DFT results

Task: estimate the AM05 result for Sc3P2Se in No. 71.
Answer: volume 18.7 Å³/atom